r2SCAN+rVV10 predicts that the reaction [C6H13S]* + HfCl4 → Cl* + [C6H13S]HfCl3 at a full inhibitor layer of hexanethiol (bound by HexSH → C6H13S* + ½ H2; 6.1 per nm²), less one molecule per cell, on bare Cu(111) slab (1.48 nm² surface unit cell) (remark: not checked against measurements; from a constrained structure, not a true saddle; the products lie above the transition state; the top may be a constrained point on the way into the layer) has an apparent activation energy relative to the separated reactants of 0.50 eV. HSE06 (relaxed in HSE06) predicts that an O vacancy binding two H atoms in amorphous In-Ga-Zn-O (In:Ga:Zn = 2:1:2) (per-site values, averaged) (remark: a learned potential made the glass; not checked against measurements; a larger cell would probably lower r2SCAN's barrier at some sites) has a minimum single-hop activation energy for 2 M–H → M–H + OH (q = 0) of 1.27 eV and a lowest activation energy E_a for forming H₂ from two metal–hydrogen bonds in one step (charge 0) of 1.60 eV. PW6B95-D3(BJ)//ωB97X-D3(BJ) gives the homogeneous gas reaction WCl₅ + SiCl₃ → WCl₄ + SiCl₄ (abstraction route) (remark: the same calculation in ωB97M-V missed its lab check on transition metals' reaction enthalpies; strong spin-orbit coupling is left out) a molar reaction enthalpy Δ_rH at T = 298 K of -189.3 kJ mol⁻¹. optB88-vdW//rev-vdW-DF2 gives CH₃CH₂CH₃(a) → CH₃CH₂CH₂(a) + H(a) on the Ru(101̄5) facet (remark: the same calculation in rev-vdW-DF2 missed its lab check) an E_a from the adsorbed reactant of 0.55 eV and an apparent activation barrier, referenced to the gas-phase reactant of -0.12 eV. rev-vdW-DF2//r2SCAN+rVV10 gives the reaction [C4H8O]* + Ru(dmbd)(CO)3 → [C4H8O]Ru(dmbd)(CO)2* + CO (Ru(dmbd)(CO)3 = tricarbonyl(2,3-dimethylbutadiene)ruthenium) at a full inhibitor layer of butanal (bound by butanal → C4H8O*; 0.9 per nm²) on amorphous Si₃N₄ with surface densities of 4.3 NH₂ and 4.3 NH per nm² (1.16 nm² surface unit cell) (remark: not checked against measurements; a spectator ligand has slipped on or left its metal; its edge-sharing tetrahedra may be unusually reactive; one patch of a glass that a learned potential made; the slab has a lower form) a reaction energy before product desorption, relative to the separated reactants of 1.83 eV and a reaction energy between isolated reactants and isolated products of 2.02 eV. DD-RSH-CAM gives an I_Te center in ZnTe (remark: this method missed its lab check) a highest stable defect charge state of 1 e and a lowest charge state that is stable of -1 e. r2SCAN+rVV10 predicts that the surface obtained by adsorbing 12.0 HBr per nm² on bare a-InGaZnO₄ (surface unit cell of 1.16 nm²) (remark: a rebuilt layer, which a real surface needn't reach; one patch of a glass that a learned potential made) has a mean atoms-in-molecules (AIM) charge by Bader partitioning for added H with O coordination number 1 of 0.62 e and a d_H-O (avg.), added H bound to 1 O of 0.985 Å. a collision-limit estimate on CCSD(T)//PBE0-D3(BJ) with Lindemann falloff predicts that the gas-phase reaction cymene → cyclo[C(CH3)CHCHC(CHCH3)CHCH] + CH3 (cymene: p-cymene) (remark: not checked against measurements) has a decadic logarithm of the maximum rate coefficient in s⁻¹ at 300 °C in 100 Pa of N₂ of -10.0. ωB97M-V//r2SCAN+rVV10 gives the reaction O-H* + Hf(OtBu)4 → O-Hf(OtBu)3* + tBuOH (Hf(OtBu)4 = tetrakis(tert-butoxo)hafnium) at a full inhibitor layer of acetic acid (bound by AcOH + OH* → C2H3O2* + H2O; 6.7 per nm²), less one molecule per cell, on amorphous HfO2 with 6.7 OH per nm² (1.19 nm² cell) (remark: not checked against measurements; a higher saddle may lie on the way; a surface atom is drawn up, over an unknown barrier; an unconfirmed saddle; one patch of a glass that a learned potential made) an apparent activation energy relative to the separated reactants of -0.25 eV and an E_TS(inhibited) − E_TS(uninhibited), each at its best site of 1.87 eV. LAK predicts that palladosilicide (Pd₂Si) (DFT-r2SCAN optimised crystal structure) has an average Fermi velocity of 7.88 ×10⁵ m/s. LAK on r2SCAN geometries gives a Ga atom (bonded to 4 O; 3.97 Å from the defect) at an O vacancy holding one H (charge -1; as H on metal; the missing O was bonded to 2 In, 1 Ga and 1 Zn; nearest metals In at 2.0 Å, In at 2.2 Å, Ga at 2.2 Å, Zn at 2.3 Å and Ga at 3.5 Å) in amorphous oxide with a metal composition of In:Ga:Zn = 1:3:2 (remark: such values missed their lab check; a learned potential made the glass; metals trap two of the electrons, and in HSE06 such forms are almost never as stable as charge +1) a C_Q(⁷¹Ga) of 16.2 MHz. RPBE//rev-vdW-DF2 predicts that the reaction [Al(N(CH3)2)3]2(g) + 1/2 [RhCl3]2(g) → RhAl(s) + AlCl3(g) + 6 CH3NCH2(g) + 3 H2(g) (remark: this method missed its lab check, putting depositions too far uphill) has a reaction energy without zero-point or thermal corrections of 1.24 eV, a ΔG at 200 °C with each gas at 1 bar of -6.14 eV, a ΔG at 300 °C with each gas at 1 bar of -7.44 eV and a ΔG at 400 °C with each gas at 1 bar of -8.74 eV. rev-vdW-DF2 predicts that the dissociation of adsorbed Si₂Cl₆ into adsorbed SiCl₂SiCl₃ and Cl on the Co-covered, Si-terminated CoSi₂(111) surface (2.7 Co nm⁻²) (1.12 nm² surface supercell) (remark: DFT didn't follow the whole path; the saddle is mainly another motion than the bond's breaking) has a d(Si–Cl) at the transition state for the bond being cleaved of 2.10 Å, a ν_imag of the transition state (magnitude, slab frozen) of 59 cm-1, a net Bader charge on the adsorbate in the activated complex of -0.17 e and a ΔZPE‡ (forward) of -0.01 eV. r2SCAN+rVV10//rev-vdW-DF2 predicts that the reaction RhI2* → RhI* + I* on Rh(111) (remark: the same calculation in rev-vdW-DF2 missed its lab check; the saddle has no imaginary mode on a rigid slab; the slab's lower magnetic state isn't used) has an E_a from the adsorbed reactant of 0.38 eV. r2SCAN+rVV10 gives a shorted ferroelectric capacitor with P4mm KNbO₃(001) meeting the terminal Rh plane of RhAl(001) at both interfaces (thickness 17 cation planes, terminated by KO, RhAl in the CsCl structure strained to match the ferroelectric, abrupt junctions, single-domain state, plane 1 at the interface that P points away from) (remark: not checked against measurements; the electrode is strained by up to 5.6%) a polar cation–anion off-centring along the film normal in cation layer 1 of 0.37 Å, a polar cation–anion off-centring along the film normal in cation layer 2 of 0.05 Å, a polar cation–anion off-centring along the film normal in cation layer 3 of 0.09 Å, a polar cation–anion off-centring along the film normal in cation layer 4 of 0.10 Å, a polar cation–anion off-centring along the film normal in cation layer 5 of 0.06 Å and a polar cation–anion off-centring along the film normal in cation layer 6 of 0.10 Å. detailed balance with unit sticking on RPBE//rev-vdW-DF2 predicts that AlH2(acac) adsorbed on Mo(110) (acac: acetylacetonate) (remark: the same calculation in rev-vdW-DF2 missed its lab check on binding energies; some starts fell apart, so it may be short-lived) has a log10 of the thermal desorption rate constant k_des in s⁻¹ at 200 °C of 4.1, a log10 of the thermal desorption rate constant k_des in s⁻¹ at 300 °C of 6.8 and a log10 of the thermal desorption rate constant k_des in s⁻¹ at 400 °C of 8.6. r2SCAN+rVV10 gives the reaction SiH4(g) → SiH3* + H* (dissociative adsorption) at the two atoms of one dimer (bare Si and bare Si) on clean Si(001)-2×1, with one C atom in the nearest like top site that isn't bonded to the site (2.36 nm² cell) a transition-state interatomic distance of the Si–Si bond made in the reaction of 2.83 Å, a transition-state interatomic distance of the H–Si bond made in the reaction of 1.61 Å, a TS bond length of the Si–H bond that is cleaved of 1.70 Å and a lower bound on the imaginary mode frequency at the first-order saddle point of 155 cm-1. DFT (LDA) gives wurtzite Zn₀.₆₇Mg₀.₃₃O:In with 8.33% cation-site substitution and 4.17% of cation sites vacant for charge compensation (relaxed lattice parameters and positions (zero stress), one Zn₂₆Mg₁₆In₄O₄₈ SQS, no configurational averaging) (remark: not checked against measurements) a longitudinal bulk acoustic wave velocity along the c axis, open circuit of 5.78 km s⁻¹. transition-state theory on HSE06-D3(BJ)//r2SCAN+rVV10 predicts that diethylzinc adsorbed on a full inhibitor layer of (dimethylamino)trimethylsilane (bound by SiMe3(NMe2) + H* → SiC3H9* + C2H7N; 2.8 per nm²) on amorphous SiO₂ surface with an OH density of 4.1 nm⁻² (1.45 nm² surface unit cell) (remark: not checked against measurements; one patch of a glass that a learned potential made; the slab has a lower form; with estimated vibrations) has an Arrhenius activation energy for molecular desorption (250 °C) of 0.47 eV, a log10 k_des (k_des in s⁻¹) for desorption of the intact molecule at 150 °C of 11.3 and a log10 k_des (k_des in s⁻¹) for desorption of the intact molecule at 250 °C of 12.4. HISS gives a Ge dangling bond (backed by three Ge) with added H near the interface of HfO2 on Ge(001) (0.6 Å into the Ge from interface 2, the lower (001) face of Ge against HfO2) (remark: one site in one model; a lower structure may be missing; not checked against measurements) a reaction energy ΔE for passivation with a reservoir of H₂ molecules (Fermi level in the middle of the germanium band gap, negative when exothermic) of -0.72 eV. LAK + Boltzmann transport with a constant relaxation time gives Ca2InN in Cmcm (r2SCAN structure, axes a < c < b) (remark: the same calculation in r2SCAN missed its lab check on Hall coefficients for a constant mean free path; so anisotropic that a polycrystal's value can lie far from the mean; numerically unsure, as it hardly conducts in one direction) an ordinary Hall coefficient R_0 at 295 K in a weak field parallel to a (negative for electron-like carriers) of 5.72 ×10⁻¹⁰ m³/C, an ordinary R_H at 295 K (H ∥ b, low-field limit, negative if electron-like) of 4.87 ×10⁻¹⁰ m³/C, an ordinary weak-field Hall coefficient at 295 K with the field along the c axis (negative for electron-like carriers) of 2.38 ×10⁻¹⁰ m³/C and an ordinary ⟨R_H⟩ (295 K, B → 0, orientation average) of 4.32 ×10⁻¹⁰ m³/C. PBEsol + a Boltzmann size-effect model gives NiAs-type PtBi (monocrystalline, zero surface specularity, mean over crystallographic orientations) (remark: not checked against measurements; its bulk resistivity comes from a calculation that missed its lab check) a 295 K resistivity of a 5 nm-thick film of 20.7 μΩ cm, a 295 K resistivity of a 10 nm-thick film of 15.9 μΩ cm, a 295 K resistivity of a 20 nm-thick film of 13.4 μΩ cm and a 295 K resistivity of a 50 nm-thick film of 11.9 μΩ cm. scalar-relativistic PBE0 gives an isolated neutral P–Ta atom pair (lowest potential curve found, separated-atom asymptote set to zero) (remark: not checked against measurements) an interatomic potential at 0.25 Å of 10184.4 eV, an interatomic potential at 0.3 Å of 6469.9 eV, an interatomic potential at 0.35 Å of 4324.8 eV, an interatomic potential at 0.4 Å of 3003.3 eV, an interatomic potential at 0.45 Å of 2133.6 eV and an interatomic potential at 0.5 Å of 1534.2 eV. BEEF-vdW on rev-vdW-DF2 geometries predicts that an ordered monolayer of the sulfonic acid C4H10O3S (R-SO3H → RSO3* + ½ H2, R = butyl) on unmodified tungsten (110) (grafting density 4.72 molecules/nm², 1 per simulation cell) (remark: not checked against measurements) has a per-molecule reaction energy ΔE_r (from the uncoated surface and gaseous reactant, ΔE_r < 0 favorable) of -2.25 eV and a substrate work function before coating of 5.07 eV. r2SCAN-D4//ωB97X-D3(BJ) gives the gas-phase dissociative electron attachment e⁻ + IrMeCl → IrMe + Cl⁻ (remark: not checked against measurements; a ground state's spin is unsure) a reaction threshold energy from thermochemistry at 0 K of -0.11 eV. r2SCAN+rVV10 predicts that a Pca2_1 ZrO₂ (111) slab in vacuum (5 cation layers) (polar along c, each face carrying 4 H₂O per 46 Å² cell, with 1 H⁺ fewer on the positive face and 1 more on the negative face) (remark: not checked against measurements) has a surface energy per unit area (mean of both faces, relative to the crystal and free H2O at 0 K) of -0.32 J m⁻², a formation energy relative to monoclinic P21/c bulk and gas-phase H₂O at 0 K of -56.4 meV per cation, a ΔE_bulk of the parent phase relative to the m-phase (P21/c) of 34.8 meV per cation and a ΔE per cell for H₂O uptake by the bare film (ΔE < 0 is favorable) of -10.898 eV. LAK on r2SCAN geometries gives an O atom (bonded to 4 In at 2.18 to 2.26 Å) in amorphous oxide with a metal composition of In:Ga:Zn = 10:1:1 (quenched sample no. 2, free of defects) (remark: such values missed their lab check; a learned potential made the glass) a ¹⁷O quadrupole coupling constant (C_Q) of 2.90 MHz. optB88-vdW//rev-vdW-DF2 gives the formation of RhF₅* and SiH₃F* from RhF₆* and SiH₃* on the Si-terminated (011) facet of MnP-type RhSi (b < a < c setting) (remark: the same calculation in rev-vdW-DF2 missed its lab check; only an estimate, as no saddle converged) an E_TS − E_IS, with the reactants adsorbed separately as the initial state of 0.78 eV. r2SCAN+rVV10 predicts that a wurtzite AlN(0001) capacitor with short-circuited W(110) electrodes (monodomain ferroelectric 12 cation layers thick, bcc W strained to be commensurate with it, sharp interfaces) (remark: this method missed its lab check; includes any change in the interface's bonding) has an n-type SBH difference between polarization states (away from minus toward the electrode) of -0.87 eV, a switching-induced shift of the electron injection barrier, extrapolated to a thick film (P away from minus toward the electrode) of -0.86 eV and an effective screening length λ_eff of -0.028 Å. ωB97X-D3(BJ) gives gaseous Ni(CO)(CNMe)⁻ (doublet, anion of: carbonyl(methyl isocyanide)nickel) a shortest centre–ligand Ni–C bond distance of 1.709 Å, a longest center-to-ligand Ni–C distance of 1.832 Å and a C-Ni-C bond angle of 180 degrees. HSE06//r2SCAN+rVV10 gives the removal of one surface atom as GeF4(g) on initially bare Si0.5Ge0.5(100), with buckled dimers (p(2×2)), after adsorbing 9.8 F per nm² (1.23 nm² cell) (remark: not checked against measurements; a rebuilt layer, which a real surface needn't reach; an upper bound; one random arrangement of the alloy) an energy cost of removal at the easiest site found, with any ligands abstracted from the surface of 5.72 eV. ωB97X-D3(BJ) gives gaseous MoH2F3 (name: trifluorodihydridomolybdenum) a zero point energy (ZPE) of 0.565 eV and a highest vibrational frequency in the harmonic approximation of 2128 cm-1.